surface dissociation of AlH(acac)* into AlH* and acac* on Al-terminated NiAl(100), acac: acetylacetonate / rev-vdW-DF2 / d(Al–O) at the transition state for the bond being cleaved 3.01 angstrom / transition-state imaginary-mode wavenumber with immobile slab atoms, sign dropped 31 1/cm / ZPE correction to E_a,fwd -0.06 eV
HZO (HfZrO4) [Pc], (H(i)–Y(Hf)) defect complex, polar orthorhombic phase, Hf and Zr in alternate (001) planes, charge -1, spin 1/2, about C1 symmetry, nucleus: Zr with 7 O at 2.10 to 2.30 Å and 1 H at 2.57 Å, with the most spin / DD-PBE0 on HSE06 geometries (remark: not checked against measurements; this charge is never the stable one) / ⁹¹Zr nuclear quadrupole coupling constant (NQCC) 31.7 MHz
wurtzite gallium nitride [P6_3mc], (Sc(Ga)–Ca(Ga)) defect complex, +1 charge state, spin-1, near-Cs symmetry / DD-PBE0 on HSE06 geometries / total net spin on calcium atoms 0.08 electrons / total net spin on gallium atoms -0.04 electrons / total net spin on nitrogen atoms 1.96 electrons / total net spin on scandium atoms 0.00 electrons
near-interfacial H_i defect in an a-HfO2/a-SiO2 stack, on the a-HfO2 side, 1.8 Å from interface 1, bonds: 1 O at charge +1, 2 Hf at charge -1 / TASK (remark: one site in one model; its depth differs with its charge; the same calculation in HSE06 missed its lab check) / (+1/-1) charge transition level above the a-HfO2 VBM 3.41 eV
amorphous Ga-Zn-O with Ga:Zn = 1:1, O atom (bonded to 1 Ga and 2 Zn; 3.21 Å from the defect) at interstitial H (charge -1; as a hydroxyl; nearest metals Zn at 2.6 Å, Ga at 2.6 Å, Zn at 2.7 Å, Zn at 2.8 Å and Ga at 2.9 Å) / LAK on r2SCAN geometries (remark: such values missed their lab check; a learned potential made the glass; metals trap two of the electrons; the sign means little, as η is near 1) / ¹⁷O quadrupole coupling C_Q (eQV_zz/h) -3.53 MHz
adsorbate-free Ru(10-10) surface, ordered monolayer of the thiol C8H18S (R-SH → RS* + ½ H2, R = octyl), molecules packed at 3.49 per nm², 2 to a cell / BEEF-vdW on rev-vdW-DF2 geometries (remark: this kind of calculation missed its lab check; such changes were mostly too negative) / WF shift vs. uncoated substrate -0.76 eV
amorphous Ga2O3, Ga atom (bonded to 5 O; 3.36 Å from the defect) at interstitial H (charge -1; as a hydroxyl; nearest metals Ga at 2.5 Å, Ga at 2.5 Å, Ga at 2.8 Å, Ga at 2.9 Å and Ga at 3.1 Å) / HSE06 on r2SCAN geometries (remark: such values missed their lab check; a learned potential made the glass; metals trap two of the electrons) / ⁷¹Ga quadrupole coupling constant (C_Q) 16.4 MHz
dititanium nitride (Ti2N) [P4_2/mnm], bismuth diffusion via vacancies, replacing titanium, with a titanium-site vacancy as its partner / RPBE on r2SCAN geometries (remark: not checked against measurements; activation energies built on it missed their lab check) / migration energy along [001] 2.91 eV / upper bound on the migration barrier for three-dimensional diffusion 3.29 eV / highest transition-state energy among the impurity hops, referenced to the ground-state impurity–vacancy complex 2.91 eV
Si44O66 model of amorphous SiOₓ with x = 1.5, one triplet O2 molecule / rev-vdW-DF2 on r2SCAN+rVV10 geometries (remark: not checked against measurements; the glass is a bond-switching model; the search can miss sites where the gas takes an electron or reacts) / E_sol (most stable site, vs. free gas, < 0 if bound, median of 5 cells) -0.24 eV
free monolayer of h-BN, one impact of a neutral 25 eV F atom, incident along the normal, on a line that passes 0.71 Å from B at the top and 0.73 Å from N at the top, slab at 0 K / RPBE on r2SCAN geometries (remark: not checked against measurements; one trajectory, not a mean) / residual energy change of the relaxed slab with the F and everything it emitted, at rest, versus the pristine slab and the isolated projectile -1.64 eV
vacuum-separated ZrO2 (101) slab containing 4 cation planes and constructed from the non-centrosymmetric orthorhombic structure (space group Pca2_1), polarization along the c axis, (1×2) surface cell, 1 O²⁻ added to the positive side and 1 removed from the negative side per 74 Å² / r2SCAN on r2SCAN+rVV10 geometries (remark: not checked against measurements; the bare film is only metastable; it may have no barrier to the lower form; only metastable) / energy of the modified slab minus that of the bare slab, per pair of charges added to the faces -0.544 eV
fluorine-passivated Si(111) surface with one F per outermost Si atom, B atom (in BCl2; bonded to 2 Cl, and to F of the surface) of reacted BCl3 (split into BCl2F (with F from the slab, with no bond to the surface) and Cl (on Si)), surface concentration Γ = 0.87 nm⁻² / r2SCAN ΔSCF on r2SCAN+rVV10 geometries (remark: its lab check passed, but had no case like this; an idealized termination; other products may be lower) / E_B(B 1s) (adsorbate-free surface E_vac = 0, calibrated to one experimental line) 199.90 eV
hydroxyl-covered monoclinic HfO2(001) with 7.6 bridged OH groups per nm², band of the Hf-Cl stretch of Cl bonded to Hf (mixed with the Hf-O stretch of OH bonded to two Hf; one mode per cell) at the reacting site before the step O-H* + (O)2HfCl2* → (O)3HfCl* + HCl (earlier: HfCl4 binds at O-H and loses Cl as HCl, then the grafted group loses Cl as HCl to another O-H; one surface proton had also moved), supercell cross-section 1.1 nm² / PBEsol / ⟨d⟩ of the stretching bonds 2.353 angstrom
Y2Si2O7 (amorphous), reaction Si-O + NH3 → Si-NH2 + H-O of one molecule with one Si-O bond, single site picked for low TS energy, d(Si–O) = 1.61 Å, attacked Si coordination 4 O, leaving O coordination 1 Si + 2 Y, angles to the bond at that O = 120°, 130° / r2SCAN+rVV10 (remark: a learned potential made the glass; other bonds change too; rough, as the saddle's unstable mode wasn't resolved; the attacked bond doesn't fully break; a higher saddle may lie on the way) / ZPE(TS) − ZPE(free gas) − ZPE(empty glass) 0.09 eV
α-cristobalite SiO2(101) with 4.9 single silanols per nm², surface O atom (bonded to H and Si, and to Co of the adsorbate; level with the adsorbate-free surface's top heavy atom) beside the adsorbed product of the step O-H* + Co(iPr-amd)2 → O-Co(iPr-amd)* + HiPr-amd (iPr-amd = N,N'-diisopropylacetamidinato), coverage 0.61 per nm² / r2SCAN+rVV10 (remark: the product may have lower forms) / length of the O–H bond 0.97 angstrom / length of the O–Si bond 1.66 angstrom / d(O–Co_ads) 2.19 angstrom
initially unpassivated GaAs(110) with fluorine adsorbed to an areal density of 8.9 atoms/nm², 1.35 nm^2 surface supercell / r2SCAN+rVV10 (remark: a rebuilt layer, which a real surface needn't reach) / total number of ruptured back bonds in the cell 12
amorphous In-Ga-Zn oxide (In:Ga:Zn = 2:1:3), Zn atom (bonded to 4 O; 2.40 Å from the defect) at interstitial H (charge -1; as a hydroxyl; nearest metals Zn at 2.4 Å, Ga at 2.5 Å, Ga at 2.5 Å, Ga at 2.6 Å and Zn at 3.3 Å) / r2SCAN (remark: not checked against measurements; a learned potential made the glass; metals trap two of the electrons, and in HSE06 such forms are almost never as stable as charge +1; includes a lasting rearrangement of the glass; without the cell's charged background, about 0.2 eV higher per unit of positive charge; with the core hole its sign may differ) / ΔE_B(Zn 1s, initial state) with respect to the pristine-film Zn average 0.18 eV / Zn 1s binding energy shift in the initial-state approximation, relative to the same atom without the defect 0.24 eV
Al2SbAs [P-4m2], W(i) defect, ordered compound, μ_i set to the pure elements / rev-vdW-DF2 with HSE06 band edges (remark: a lower state may be missing; not checked against measurements) / defect formation energy at mid-gap 3.67 eV / stable charge state q at midgap E_F 1 e
near-interfacial O_i defect in an a-HfO2/a-Al2O3 stack, on the a-Al2O3 side, 5.1 Å from interface 2, bonds: 2 O at charge +2, 3 Al at charge -2 / TASK (remark: one site in one model; shallow levels aren't counted; includes a wider rearrangement of the stack; the defect moves or rebonds away from this site; its depth differs with its charge) / energetically favored charge state with the Fermi level at the top of the valence band of amorphous HfO2 2 e / stable charge state at the CBM of amorphous HfO2 -2 e
decomposition of SiH3CH3* to CH3* + SiH3* on t-MoSi2(112) with Si termination and a precoverage of 2.4 (CH3)3CN/nm², cell cross-section 1.65 nm^2 / r2SCAN+rVV10//rev-vdW-DF2 (remark: not checked against measurements) / ΔE_rxn (species adsorbed separately) -0.61 eV
ScAl [Pm-3m], Ca(Sc) defect / r2SCAN (remark: not checked against measurements) / heat of solution of calcium (references: bulk Ca and bulk Sc) 0.90 eV
bare β-Si3N4(10-10), N atom (bonded to 3 H, and to Si of the surface) of intact adsorbed NH3, coverage 0.76 per nm² / HSE06 ΔSCF on r2SCAN+rVV10 geometries (remark: its lab check passed, but had no case like this) / E_B(N 1s) (adsorbate-free surface E_vac = 0, calibrated to one experimental line) 409.08 eV / N 1s BE shift from the substrate signal 5.49 eV
TiSi [Pnma], Ar migration by the interstitial mechanism, in the slowest direction, along [001] / RPBE + harmonic transition-state theory on rescaled r2SCAN geometries and vibrations (remark: not checked against measurements; the small cell strains the interstitial, raising its energy; the small cell strains the saddle, raising its energy; the barrier for three-dimensional diffusion is at rougher settings; one hop wasn't confirmed by a DFT saddle, so a barrier may be higher; most of the impurity would be trapped at vacancies, so a measured diffusivity would be lower) / log10 of the diffusion coefficient in m²/s at 100 °C -32.8 / log10 of the diffusion coefficient in m²/s at 400 °C -21.1 / log10 of the diffusion coefficient in m²/s at 800 °C -15.7 / effective activation energy of diffusivity, −k_B d(ln D)/d(1/T), at 400 °C 1.95 eV / log10 D_0 (D_0 in m²/s, T = 400 °C) -6.5
Zn-substituted perovskite BaTiO3 (1 Zn on Ba sites per 8 formula units), stress-free P4mm crystal, a ≤ b ≤ c along the pseudocubic cell edges / LDA (remark: not checked against measurements) / cell parameter a 3.911 angstrom / unit cell parameter b 3.911 angstrom / cell parameter along the c axis 4.026 angstrom / volume per f.u. 61.58 Å^3 / mean metal–anion–metal bridging angle between octahedra 172.0 deg
amorphous HfO2 film on amorphous InGa3Zn2O8, Ga atom (bonded to 4 O at 1.84 to 1.90 Å; 2.0 Å from the defect's centre; 1.8 Å into the amorphous InGa3Zn2O8 from the interface) at C on O's site with added H (charge +7; 2.9 Å into the amorphous InGa3Zn2O8 from the interface) in a stack / r2SCAN ΔSCF on HSE06 geometries (remark: atoms' shifts narrowly missed their lab check; one small model of the interface; includes a wider rearrangement of the stack; an unsure alignment; atoms move off their sites) / Ga 2p core-level shift relative to the same atom in the defect-free structure 1.58 eV
wet-chemical oxidation by aqueous AcOOH of the Si-C bond of SiF3-CH2SiH3, a cluster representing SiC or SiCO, stepwise oxidative pathway, 1 M etchant, 3 added explicit waters / LC-ωPBE-D3(BJ)/SMD//B3LYP-D4 (remark: this method missed its lab check; the change with temperature is unreliable) / log10 k (Eyring, per bond, k in s⁻¹, 80 °C, 1 M etchant) -10.7
MoO2I2(ads) → MoOI2(ads) + O(ads) on Mo(110) at a Zn precoverage of 14.3 nm⁻², cell cross-section 1.12 nm^2 / RPBE//rev-vdW-DF2 (remark: an adsorbed state may be short-lived; it may split as it lands; DFT didn't follow the whole path) / energy barrier for the surface reaction from the adsorbed initial state 1.04 eV
wurtzite aluminum nitride [P6_3mc], (Li(Al)–Ga(Al)) defect complex, charge +1, spin 3/2, about Cs symmetry, nucleus: Al with 4 N at 1.87 to 1.90 Å, 1.9 Å from the atom with the most spin, mean of 2 alike / HSE06 / ²⁷Al nuclear quadrupole coupling constant (NQCC) 3.91 MHz / quadrupolar asymmetry parameter η_Q 0.43 / net spin within the atom's Voronoi cell -0.003 electrons / s-orbital spin population in the atom's PAW sphere -0.003 electrons / site-projected net spin of p character (PAW sphere) -0.005 electrons / d-orbital spin population in the atom's PAW sphere 0.004 electrons
amorphous In-Ga oxide (In:Ga = 1:1), In atom (bonded to 6 O; 3.66 Å from the defect) at an O vacancy holding two H (charge 0; as two H on metals; the missing O was bonded to 3 In and 1 Ga; nearest metals In at 1.9 Å, In at 2.1 Å, Ga at 2.4 Å, In at 2.5 Å and In at 3.9 Å) / LAK on r2SCAN geometries (remark: such values missed their lab check, which had only other elements; a learned potential made the glass) / ¹¹⁵In nuclear quadrupole coupling constant (C_Q) -80 MHz
bilayer of H-WSTe (S-W-Te from the bottom) in AbA AbA stacking, bottom-up stacking notation, uppercase anions / rev-vdW-DF2 (remark: not checked against measurements; rough, as the gap is nearly or fully closed; sensitive to the choice of valence shells) / ΔE_tot w.r.t. AbA BcB stacking 86.06 meV per unit cell / interlayer spacing d (between the facing atomic planes) 3.840 angstrom
amorphous In-Ga-O with In:Ga = 2:1, O atom (neighbours Ga at 1.93 Å (which has 6 O), Ga at 2.02 Å (5 O), In at 2.22 Å (6 O), In at 2.23 Å (6 O); 3.0 Å from the defect) at an O vacancy (charge +2; the missing O was bonded to 2 In and 1 Ga; nearest metals Ga at 2.0 Å, In at 2.2 Å, In at 2.6 Å, In at 3.0 Å and Ga at 3.4 Å) / r2SCAN with half a core hole (remark: such values missed their lab check; a learned potential made the glass) / chemical shift of the O K absorption edge onset vs. the same atom with the defect absent -0.29 eV / O K-edge XAS spectral centroid relative to that of the same atom in the absence of the defect 0.23 eV
isolated Mn adatom on Rh(111) / PBEsol / shortest distance to an Rh atom at the most stable adsorption site 2.44 angstrom / height above the topmost atom of the clean surface at the most stable adsorption site 1.87 angstrom / net Bader charge at the lowest-energy adsorption site 0.63 e / Hirshfeld spin moment (absolute value) of the adsorbed atom at its global-minimum adsorption site 4.16 μ_B / ΔE(hcp − fcc) -0.055 eV